Computed values

Task: estimate the r²SCAN result for BaNbReO7 [R-3].
Answer: net magnetic moment 0.00 μB/atom

Task: estimate the r2SCAN+rVV10 result for lithium bismuthate (LiBiO<sub>3</sub>) [No. 148].
Answer: net magnetic moment 0.00 μB/atom